r2SCAN+rVV10 run on Ge(110), with one H on each top Ge atom, etch step (*Ge)(*GeH)2Ge• + CH3Cl(g) → (*Ge)(*GeH)2GeCl + CH3(g) (the dangling bond taking Cl from CH3Cl), 1.36 nm² cell finished: length of the new Ge-Cl bond in the product = 2.21 Å